At the DFT-PBEsol level, CdZnS2 in P3m1 shows a cell parameter a of 3.932 Å, a lattice parameter c of 19.56 Å, a ρ_calc of 4.602 g/cm³, an average nearest-neighbor distance ⟨dNN⟩ of 2.381 Å, a shortest center-to-vertex distance in the Zn coordination polyhedron of 2.314 Å and a maximum first-shell Zn–neighbour separation r_max of 2.377 Å.